La,Ce-codoped polar orthorhombic (Pca2_1) HfO2 with La on 12.5% and Ce on 6.25% of the cation sites and compensating vacancies on 3.12% of the O sites (fully relaxed, one Hf26La4Ce2O62 special quasirandom structure (SQS), single-domain, x_1 along the long axis and x_3 along P, with P referenced to fluorite) was studied in DFT (r2SCAN) (remark: not checked against measurements; the polar phase is strongly distorted), where its piezoelectric tensor component d33 equals -0.8 pm/V, its piezoelectric tensor component d31 equals -3.0 pm/V, its piezoelectric tensor component d32 equals -1.2 pm/V, its piezoelectric tensor component d15 equals 1.1 pm/V, its piezoelectric tensor component d24 equals 6.4 pm/V and its clamped-film piezoelectric coefficient d33,f along c equals -2.07 pm/V.

Within DFT (r2SCAN), an In atom (neighbours O at 2.05, 2.12, 2.16, 2.24, 2.25 and 2.33 Å; nearest metal Zn at 3.01 Å; 4.72 Å from the defect) at an O vacancy holding two H (charge +1; as H2; the missing O was bonded to 2 In and 2 Zn; nearest metals In at 2.1 Å, Zn at 2.3 Å, In at 2.6 Å, Zn at 3.0 Å and Ga at 3.4 Å) in amorphous In-Ga-Zn-O (In:Ga:Zn = 1:1:2) (remark: not checked against measurements; a learned potential made the glass; it may ionize in a larger cell; this method's Ga and In couplings were 30 to 70% too small in two measured radicals; the isotropic part lacks core polarization; this form is never the stable one in HSE06) is found to have an isotropic hyperfine parameter a for In-115 of 188 MHz, a smallest-magnitude eigenvalue of the In-115 hyperfine matrix of 185 MHz, a middle eigenvalue of the In-115 hyperfine matrix (ordered by magnitude) of 186 MHz and a principal ¹¹⁵In hyperfine coupling constant of greatest magnitude of 193 MHz.

gaseous CH2(SiH3)2 (name: 1,3-disilapropane) was studied in binary-encounter-Bethe (BEB) theory on Hartree-Fock orbitals with an ωB97M-V threshold (remark: not checked against measurements), where its kiz (Maxwellian, Te = 2 eV) equals 1.8e-16 m³/s, its kiz (Maxwellian, Te = 3 eV) equals 1.9e-15 m³/s, its kiz (Maxwellian, Te = 5 eV) equals 1.4e-14 m³/s and its kiz (Maxwellian, Te = 10 eV) equals 7.9e-14 m³/s.

AlMe2Cl adsorbed on hydroxylated wurtzite ZnO(10-10), with 3.0 terminal OH, 3.0 bridging OH and 3.0 H2O per nm² (undissociated, 0.75 molecules/nm²) was studied in ωB97M-V//r²SCAN+rVV10 (remark: not checked against measurements; a bond of the surface opens), where its adsorption energy relative to half a free dimethylaluminum chloride molecule, [AlMe2Cl]2 equals -1.37 eV.

Within r²SCAN+rVV10//rev-vdW-DF2, *BH2Cl → *BH2 + *Cl over Cu(111) (remark: the same calculation in rev-vdW-DF2 missed its lab check) is found to have a reaction barrier measured from the adsorbed reactant of 0.26 eV and an energy of the activated complex relative to the reactant in the gas phase of -1.13 eV.

Within scalar-relativistic r²SCAN, an isolated pair of neutral H and Hg atoms (lowest electronic state found, spin-unrestricted) is found to have an excess of α over β electrons at an interatomic distance of 0.3 Å of 1, an excess of α over β electrons at an interatomic distance of 0.35 Å of 1, an excess of α over β electrons at an interatomic distance of 0.4 Å of 1, an excess of α over β electrons at an interatomic distance of 0.45 Å of 1, an excess of α over β electrons at an interatomic distance of 0.5 Å of 1 and an excess of α over β electrons at an interatomic distance of 0.6 Å of 1.

Within r²SCAN+rVV10, the reaction O-H* + MoO2Cl2 → O-MoO2Cl* + HCl at a full inhibitor layer of butylphosphonic acid (bound by BuPO3H2 + OH* → PC4H10O3* + H2O; 3.4 per nm²), less one molecule per cell, on amorphous TiO2 with 4.1 OH per nm² (1.46 nm² cell) (remark: not checked against measurements; a lower path may exist; an unconfirmed saddle; one patch of a glass that a learned potential made; the reference layer relaxed to a lower form) is found to have an ETS − E(separated reactants) of 0.42 eV, an activation energy from the adsorbed state of 1.30 eV and a change in transition-state energy on inhibition, inhibited minus uninhibited, most favourable site on each surface of 1.29 eV.

Within r²SCAN-D4//ωB97X-D3(BJ), the gas-phase dissociative ionization e⁻ + GaH2(SMe) → GaH(SMe)⁺ + H + 2 e⁻ (remark: not checked against measurements) is found to have an Eth (thermochemical, 0 K) of 10.23 eV.

Within r²SCAN+rVV10, Y,Ga-codoped polar orthorhombic (Pca2_1) Hf0.5Zr0.5O2 with Y on 6.25% and Ga on 6.25% of the cation sites and compensating vacancies on 3.12% of the O sites (fully relaxed, single Hf14Zr14Y2Ga2O62 SQS) (remark: not checked against measurements) is found to have a B_VRH of 203 GPa and an arithmetic mean of the Voigt and Reuss shear moduli of 91 GPa.

A surface Ti atom (bonded to 7 Si, and to F of the adsorbate; 0.1 Å above the adsorbate-free surface's top heavy atom; one of 3 alike) beside reacted WF6 (split into F4W (on Si and Ti), F (on Si and Ti) and F (on Ti)) on clean C54-TiSi2(001) (coverage = 0.64/nm2) was studied in PBEsol ΔSCF on r²SCAN+rVV10 geometries (remark: its lab check passed, but had no case like this; the thin slab distorts; the surface is metastable, as it has a lower form; its calibration, in a metal, may not carry over; other products may be lower), where its Ti 2p3/2 XPS peak position on a Fermi-referenced binding-energy scale calibrated with one measured line equals 454.28 eV.

A Ti_Ga center in gallium mononitride (GaN) (q = +1, defect density 1×10²⁰ cm⁻³, without phonon-carrier scattering) was studied in HSE06 (partly with r²SCAN force constants) + T-matrix and Boltzmann transport (remark: the same calculation in r2SCAN missed its lab check on dopants that give free carriers; from a small supercell, whose images affect the defect strongly), where its average inverse relaxation time for phonon-defect scattering at 1 THz (mass term only) equals 0.0042 ns⁻¹, its average inverse relaxation time for phonon-defect scattering at 1.5 THz (mass term only) equals 0.022 ns⁻¹, its average inverse relaxation time for phonon-defect scattering at 2 THz (mass term only) equals 0.069 ns⁻¹, its average inverse relaxation time for phonon-defect scattering at 3 THz (mass term only) equals 0.38 ns⁻¹, its average inverse relaxation time for phonon-defect scattering at 4 THz (mass term only) equals 1.6 ns⁻¹ and its average inverse relaxation time for phonon-defect scattering at 6 THz (mass term only) equals 14 ns⁻¹.

aqueous-phase scission of the zirconium–oxygen bond in ZrF3-OZr(OH)3 (a molecular model for ZrO2) by H2O2 (whose oxygen–oxygen bond stays intact) (3 additional explicit water molecules, 1 M etchant, pathway in which the metal first binds the incoming group) was studied in ωB97M-V/SMD//B3LYP-D4 (remark: this method missed its lab check; includes the metal's uptake of water; the metal may hold too few waters; forms with a further bridge, which can be much lower, were left out), where its G(TS4) − G(separated reactants) at 25 °C (TS4 involving 2 H transfers) equals -57.5 kJ mol⁻¹, its Gibbs energy of the fourth intermediate relative to the separated reactants (with the bond whole and a new group other than water on the metal, 25 °C) equals -62.9 kJ/mol, its G(TS5, Zr–O cleavage) − G(separated reactants) at 25 °C equals -56.0 kJ mol⁻¹ and its relative Gibbs energy of the post-reaction complex (25 °C, separated reactants as zero) equals -92.9 kJ mol⁻¹.

MoOCl4 adsorbed on amorphous HfO2 with 6.7 OH per nm² (coverage 0.84 per nm², intact) was studied in r²SCAN+rVV10 (remark: one small patch, and a learned potential made the glass; at best metastable, as a reacted form is lower in r2SCAN+rVV10; a bond of the surface opens), where its deformation energy of the substrate equals 2.38 eV, its deformation energy of the adsorbate equals 2.48 eV, its interaction energy between the distorted adsorbate and distorted surface equals -7.02 eV, its adsorption energy contribution from nonlocal vdW correlation equals -0.61 eV, its ΔZPE of adsorption equals 0.02 eV and its highest normal-mode wavenumber of the adsorbate in the harmonic approximation equals 987 cm⁻¹.

wurtzite Al0.67Sc0.33N with La on 8.33% of the cation sites ((0001) film at -2% biaxial strain, one quasi-random Al28Sc16La4N48 cell) was studied in DFT (r2SCAN) (remark: not checked against measurements), where its basal-plane static dielectric constant at fixed strain equals 11.24 and its εzz (static, z ∥ c) at constant strain equals 14.19.

Within DFT (r2SCAN), m-phase HfO2 (P21/c), uncompensated V_O site fraction 1.56% (epitaxially matched to polar-phase (001) at -2% in-plane biaxial strain, oriented to minimize its own energy, Hf32O63 cell) (remark: not checked against measurements) is found to have a tr(ε^S)/3 (static, relative) of 16.9, a static permittivity normal to the film at fixed strain, with its long axis along the film's normal and its twofold axis in the film's plane of 14.5, an average high-frequency dielectric constant ε∞ of 4.73, a smallest principal value of εr^S (static) of 14.1, an ε2^S (static, ε1^S ≤ ε2^S ≤ ε3^S, principal values) of 17.8 and a highest principal static k value at fixed strain of 18.7.

Within ωB97M-V//ωB97X-D3(BJ), the gas-phase dissociative electron attachment e⁻ + ZnMe(SMe) → Zn(SMe) + CH3⁻ (remark: not checked against measurements) is found to have an Eth (thermochemical, 0 K) of 3.08 eV.

Within r²SCAN+rVV10//rev-vdW-DF2, cyclo[C(CH3)CH2CH2CH2CH2] adsorbed on Ir(211) (remark: the same calculation in rev-vdW-DF2 missed its lab check) is found to have a formation energy relative to CH4(g) and H2(g) of 3.49 eV.

an O vacancy with added N near the interface of amorphous Al2O3 on amorphous SiO2 (1.2 Å into the amorphous Al2O3 from interface 1) was studied in HISS (remark: one site in one model; a nearby site is lower; a lower state of another sort isn't counted; includes a wider rearrangement of the stack; a lower structure may be missing; not checked against measurements), where its E_bind of N (isolated-atom reference, positive = stable against loss of the atom), same charge +2 with and without the atom equals 2.77 eV, its detachment energy of nitrogen as a free atom when the Fermi level lies at the valence band edge of amorphous Al2O3 equals 3.11 eV and its binding energy with respect to atomic N (positive = exothermic binding) at EF = EV + Eg/2 of amorphous Al2O3 equals 4.49 eV.

An In atom (bonded to 6 O; 3.98 Å from the defect) at an O vacancy (charge +2; the missing O was bonded to 2 In and 1 Ga; nearest metals In at 2.1 Å, Ga at 2.5 Å, In at 2.6 Å, In at 3.2 Å and In at 3.3 Å) in amorphous InGaO_x (In/Ga = 1/1) was studied in DFT (r2SCAN) (remark: not checked against measurements; a learned potential made the glass; includes a lasting rearrangement of the glass; without the cell's charged background, about 0.2 eV higher per unit of positive charge; with the core hole its sign may differ), where its initial-state chemical shift of the In 1s binding energy from its mean in the defect-free film equals -0.22 eV and its initial-state contribution to the In 1s binding energy shift, referenced to the same atom with no defect present equals -0.11 eV.

Within B3LYP-D4/C-PCM, the reaction of the MoO3 model cluster MoO2(OH)-OMoO2OH with two molecules of HF in water that breaks the Mo–O bond (route starting with metal binding of the new group, in 1 M pre-associated etchant with 3 extra explicit solvent waters) (remark: this method missed its lab check; the metal has fewer neighbors than in many solids, so may react far more easily than its film; the metal may hold too few waters; ωB97M-V's barriers on metals are below measured ones; forms with a further bridge, which can be much lower, were left out) is found to have a G(top) − G(bottom) at 25 °C for the two points that set the ωB97M-V barrier of 13.8 kJ mol⁻¹.

dissociative electron capture by gaseous GeHI to give GeH⁻ and atomic iodine was studied in B2GP-PLYP-D3(BJ)//ωB97X-D3(BJ) (remark: not checked against measurements), where its Eth (thermochemical, 0 K) equals 1.75 eV.

The reaction O-H* + In(acac)3 → O-In(acac)2* + Hacac (first ligand exchange) on amorphous InGaZnO4 with 6.9 OH per nm² (1.16 nm² cell) was studied in HSE06-D3(BJ)//r²SCAN+rVV10 (remark: not checked against measurements; one patch of a glass that a learned potential made), where its E_ads before reaction (negative = bound) equals -1.94 eV, its E_rxn (separated products vs. separated reactants) equals -1.20 eV, its E(adsorbed products) − E(separated reactants), before desorption equals -1.25 eV and its ΔE_des of the gaseous product equals 0.04 eV.

The reaction MoO2Br* + H2 → MoHOBr(OH)* on SiOCH-like methylated a-SiO2 (2.8 Si-CH3/nm², 1.4 OH/nm²) after MoO2Br2 has reacted with surface O-H to give surface O-MoO2Br and release HBr (lateral cell area 1.45 nm², under 10 Pa of gas) was studied in transition-state theory on optB88-vdW//r²SCAN+rVV10 (remark: not checked against measurements; one patch of a glass that a learned potential made; the product can fall back, so it assumes a further step that takes 1 s; the slab may have a lower form; with estimated vibrations), where its log10 of the net rate per site in s⁻¹ at 150 °C, ignoring competing reactions equals -19.7, its log10 of the net rate per site in s⁻¹ at 250 °C, ignoring competing reactions equals -18.1, its log10 of the net rate per site in s⁻¹ at 350 °C, ignoring competing reactions equals -17.1 and its log10 of the net rate per site in s⁻¹ at 450 °C, ignoring competing reactions equals -16.3.

gaseous Ru(CO)3(PF3)⁺ (doublet, cation of: tricarbonyl(trifluorophosphine)ruthenium) was studied in ωB97X-D3(BJ), where its zero-point energy equals 0.988 eV.